Calculated properties

DFT (r2SCAN) run on GaN (gallium nitride), Si_N center finished: minimum Si–N interatomic distance in charge state +3 = 1.79 Å, off-centre displacement of the Si atom at charge +3 = 1.82 Å
rev-vdW-DF2 run on β-Si₃N₄(0001) with 6.0 OH/nm² and 6.0 NH/nm², band of the Si-O stretch of OH bonded to Si (one mode per cell) at the reacting site after the step O-H* + SiMe3(NMe2) → O-SiMe3* + HNMe2, in-plane cell area of 1.5 nm² (remark: such values missed their lab check in r2SCAN+rVV10; the product may have lower forms) finished: harmonic normal-mode frequency = 888 cm^-1
r2SCAN+rVV10 on rev-vdW-DF2 geometries run on bare AlN(10-10), ordered monolayer of the sulfonic acid C12H26O3S (R-SO3H → RSO3* + H*, R = dodecyl, H* on a surface anion), 2.59 molecules per nm², 2 per cell (remark: this kind of calculation missed its lab check; such changes were mostly too negative) finished: ΔΦ (vacuum level shift, no band bending) = -0.28 eV
ωB97X-D3(BJ) run on protonolysis reaction Ta(CH₃)₃Cl₂(g) + CH₃OH(g) → Ta(CH₃O)(CH₃)₃Cl(g) + HCl(g) finished: S(products) − S(reactants) at 298 K and 1 bar = -10.6 J/(mol K), zero-point energy difference (products minus reactants) = -9.7 kJ mol⁻¹
PBEsol ΔSCF on r2SCAN+rVV10 geometries run on bare Ru(0001), C atom (in C2H6N; bonded to 3 H and N; C-N 1.44 Å) of the adsorbed product of the step Ta(NMe2)5 → Ta(NMe2)4* + NMe2*, coverage 0.99 per nm² (remark: not checked against measurements; the product may have lower forms) finished: C 1s XPS chemical shift vs. C bonded to 3 H and N in gas-phase Ta[N(CH3)2]5 (adsorbate-free surface work function added) = -0.05 eV
ωB97M-V/C-PCM//B3LYP-D4 run on H₃PO₄-aided aqueous hydrolysis of Si-O in Si(C₆H₅)(OH)₂-OSiH₃, a cluster model of a low-κ film or a silane monolayer, microsolvated by 3 extra waters, 1 mol/L etchant, associative route (remark: this method missed its lab check; the change with temperature is unreliable) finished: lg(k/s⁻¹) per bond from Eyring theory at 80 °C and c(etchant) = 1 mol/L = -2.7, lg(k/s⁻¹) per bond from Eyring theory at 160 °C and c(etchant) = 1 mol/L = -2.0
rev-vdW-DF2//r2SCAN+rVV10 run on initially unpassivated gold (100) surface with chlorine adsorbed to an areal density of 0.7 atoms/nm², reaction HCl(g) → Cl(surface) + 1/2 H2(g), surface area of 1.34 nm² per cell (remark: r2SCAN+rVV10 missed its lab check) finished: integral reaction energy at this coverage, averaged from zero coverage = -0.44 eV
DFT (r2SCAN) run on argon at the Σ5 (001) twist grain boundary in body-centered cubic molybdenum, A = 0.99 nm² per solute (remark: only its sign was checked against measurements) finished: Rice-Wang ΔW_sep per solute, no solute migration to a better surface site after cleavage (< 0 embrittling) = -6.35 eV, change in work of separation per unit area (solute left in its as-cleaved position) = -1.02 J/m^2
DFT (r2SCAN) run on amorphous In-Zn mixed oxide with a molar In-to-Zn ratio of 1:2, Zn atom (bonded to 5 O; 3.55 Å from the defect) at an O vacancy holding one H (charge +1; as H on metal; the missing O was bonded to 2 In and 2 Zn; nearest metals Zn at 1.9 Å, In at 2.1 Å, In at 2.2 Å, Zn at 2.7 Å and Zn at 3.4 Å) (remark: such values missed their lab check; a learned potential made the glass; includes a lasting rearrangement of the glass) finished: C_Q(⁶⁷Zn) = 27.5 MHz, quadrupolar asymmetry = 0.45
optB86b-vdW on r2SCAN geometries run on AlIr (space group Pm3̄m), W_Al center (remark: not checked against measurements; may not be converged with the cell's size) finished: solution energy of W relative to bulk W and bulk Al = 3.98 eV
ωB97X-D3(BJ) run on gas-phase reaction between Nb(CH₃O)₅ and CH₃ yielding Nb(CH₃O)₄(HCHO) and CH₄ by abstraction finished: S(products) − S(reactants) at 298 K and 1 bar = 0.4 J/(mol K), zero-point energy difference (products minus reactants) = 1.0 kJ mol⁻¹
rev-vdW-DF2 on r2SCAN+rVV10 geometries run on MgSiO₃ glass, one N2 molecule, at one cell's bottleneck, in a ring of 2 Mg, 4 Si and 6 O atoms, centred 1.88 Å from the nearest atom of the undisturbed glass, closest contact N to O 2.25 Å (remark: not checked against measurements; a learned potential made the glass; a lower path may be missing) finished: permeation energy barrier ΔE_perm (top of the easiest pathway through the glass, with the free gas as zero) = 3.13 eV, diffusion barrier (highest point on the lowest-barrier path through the glass, relative to the lowest-energy site) = 2.54 eV
r2SCAN+rVV10 run on parallel-plate capacitor of wurtzite-type Al₀.₆₇Sc₀.₃₃N(0001) with both Pt(111) plates grounded, 8 cation planes thick, ordered alloy with zigzag chains of the rarer cation, fcc Pt strained to fit the film, abrupt single-domain model, polarized from bottom to top, with one added N atom in the layer of cation plane 2 from the bottom, one per 55 Å², neutral cell (remark: not checked against measurements) finished: closest N–Sc separation for the added N after ionic relaxation = 2.16 Å, distance from the added N to the nearest N (after relaxation) = 1.39 Å, closest N–Al separation for the added N after ionic relaxation = 1.86 Å
ωB97M-V/SMD//B3LYP-D4 with 12 explicit outer waters run on [Ti(C₆H₆O₇)(OH)(H₂O)₂](aq), octahedral, doublet, ligand bound by 1 alcohol OH and 2 carboxyl O, protonated at carboxyl O and coordinated alcohol O; ligand, in any protonation state: citrate finished: total IAO charge on the outer water molecules = 0.06 e
r2SCAN+rVV10 run on layered hexagonal (held flat) AlN with Mg on 25% of the cation sites and Hf on 25% of the cation sites, with the dopants filling adjacent basal planes in turn, stress-free, Al24Mg12Hf12N48 cell finished: effective coordination of N atoms = 4.6, mean bond length around N = 2.040 Å
harmonic transition-state theory on rev-vdW-DF2 run on Si₃H₈* → SiH₃SiH₂* + SiH₃* step on a mixed Co/Si-terminated CoSi(100) slab carrying 8.5 co-adsorbed Cl per nm², in-plane cell area 1.17 nm² (remark: this method missed its lab check on clean surfaces' barriers; the surface itself rearranges; it may split as it lands; no saddle, and the path may rise further) finished: decadic logarithm of the forward rate coefficient in s⁻¹ at 200 °C = -14.8, decadic logarithm of the forward rate coefficient in s⁻¹ at 300 °C = -9.8, decadic logarithm of the forward rate coefficient in s⁻¹ at 400 °C = -6.2
optB88-vdW//rev-vdW-DF2 run on surface step from the adsorbed cyclopentadienyl ring to the CHCHCHCHCH adsorbate on copper (111) (remark: not checked against measurements) finished: energy change of the surface reaction, each species adsorbed on its own = 1.56 eV
HSE06-D3(BJ)//r2SCAN+rVV10 run on clean (1̄11) face of m-HfO₂, reaction H2O → OH* + H* (dissociative adsorption), in-plane supercell area of 1.31 nm² finished: computed gap between the highest occupied and lowest unoccupied levels of the unreacted thin slab (surface states included) = 5.62 eV, E_HOMO − E_vac of the slab before the reaction step = -7.55 eV, pre-reaction slab LUMO (vs. vacuum) = -1.94 eV, computed band gap of the thin slab at the transition state (surface states included) = 5.62 eV, computed electronic gap of the thin slab model with its surface states after reaction and before any product desorbs = 5.65 eV
DFT (r2SCAN) run on amorphous In-Zn mixed oxide with a molar In-to-Zn ratio of 1:1, O atom (bonded to 2 In and 1 Zn; 3.23 Å from the defect) at interstitial H (charge +1; as a hydroxyl; nearest metals Zn at 2.5 Å, In at 2.6 Å, In at 2.6 Å, In at 2.7 Å and In at 3.1 Å) (remark: not checked against measurements; a learned potential made the glass; includes a lasting rearrangement of the glass; without the cell's charged background, about 0.2 eV higher per unit of positive charge; with the core hole its sign may differ) finished: initial-state O 1s core-level shift (CLS) from the mean O binding energy in the defect-free film = -0.24 eV, initial-state O 1s core-level binding energy shift relative to the same atom in the defect-free structure = -0.20 eV
HSE06-D3//r2SCAN+rVV10 run on SiMe3(NHSiMe3) adsorbed on Si(100)-(2×1), with one F on each dimer atom, associative (non-dissociative) adsorption at 0.85 nm⁻² (remark: not checked against measurements) finished: adsorption energy, negative when adsorption is favourable = -0.50 eV
HSE06 on r2SCAN geometries run on amorphous indium gallium zinc oxide with an atomic ratio of In:Ga:Zn = 5:1:3, Zn atom (bonded to 4 O; 3.82 Å from the defect) at an O vacancy (charge +2; the missing O was bonded to 3 In and 1 Zn; nearest metals Zn at 2.2 Å, In at 2.4 Å, In at 2.5 Å, In at 2.6 Å and In at 3.0 Å) (remark: such values missed their lab check; a learned potential made the glass) finished: C_Q(⁶⁷Zn) = -20.9 MHz
DFT (r2SCAN) run on O vacancy with added NH near the interface of SiO2 on the polar faces of 4H-SiC, 0.9 Å into the amorphous SiO₂ from interface 1, the Si face (0001) of 4H-SiC against SiO₂ (remark: one site in one model; this method missed its lab check) finished: N-H bond length, charge state 0 = 1.017 Å, harmonic ν(N-H) at charge state 0 = 3460 cm^-1, anharmonic N-H stretch vibration wavenumber, q = 0 = 3302 cm^-1, harmonic N-D stretch wavenumber at charge state 0 = 2528 cm^-1, anharmonically corrected N-D stretch wavenumber for charge state 0 = 2444 cm^-1
RPBE run on cluster of 2 In atoms on bare CoSi₂(111) ending in Si-Co-Si, lowest-energy geometry found, no chemical reaction with the support (remark: the same calculation in r2SCAN+rVV10 missed its lab check) finished: energy per atom to break the cluster up completely into isolated adatoms on the surface = -0.05 eV, reaction energy for cluster(N) → cluster(N−1) + isolated adatom, all adsorbed = -0.10 eV, E_b = (E_slab + n E_atom − E_cluster/slab)/n = 2.62 eV
r2SCAN+rVV10 run on amorphous SiO₂ surface model (OH coverage = 4.1 nm⁻²), band of the Si-O stretch of OH bonded to Si (mixed with the bend of OH bonded to Si; the highest in wavenumber of 3 such; one mode per cell) at the reacting site after the step O-H* + HfCl4 → O-HfCl3* + HCl, in-plane cell area of 1.5 nm² (remark: not checked against measurements; one small patch, and a learned potential made the glass; the product may have lower forms) finished: infrared intensity I_⊥ (per cell, field perpendicular to the surface plane) = 2.7 km/mol